{"formula": "amorphous InGaZnO4 (cooled at 270 K/ps)", "case": "O atom (bonded to 2 Ga and 1 Zn; 3.37 Å from the defect) at an O vacancy (charge +2; the missing O was bonded to 1 In and 2 Zn; nearest metals Zn at 2.6 Å, Zn at 2.7 Å, In at 3.1 Å, Zn at 3.5 Å and Ga at 3.6 Å)", "xc": "HSE06 on r2SCAN geometries", "remark": "such values missed their lab check; a learned potential made the glass; includes a lasting rearrangement of the glass; the sign means little, as η is near 1", "C_Q (e²qQ/h) of ¹⁷O [MHz]": 3.64}
{"formula": "Al", "sg": "Fm-3m", "case": "cleavage through a sheet of interstitial H in the (111) plane, 7.26 H per nm² or 1 per 2 primitive cells of the plane, neutral cell, cut between atomic planes 2.30 Å apart", "xc": "r2SCAN+rVV10 on r2SCAN geometries", "remark": "not checked against measurements", "energy per unit cross-sectional area to cleave into two relaxed surfaces [J m⁻²]": 1.487}
{"formula": "gas-phase reaction GeMe3(NHiPr) → GeHMe3 + HN=CMe2", "xc": "ωB97M(2)//PBE0-D3(BJ)", "remark": "not checked against measurements", "ΔrH(298 K) [kJ/mol]": 89.7}
{"formula": "transition state of the gas-phase silylation RhCp(CO)2 + SiH4 → Rh(SiH3)(CO)2 + CpH", "case": "singlet path, step 2 of 2", "xc": "ωB97X-D3(BJ)", "d(H–C) for the bond formed by the reaction [Å]": 1.79, "hydrogen-carbon bond order from Mayer analysis for the bond that the reaction forms": 0.25}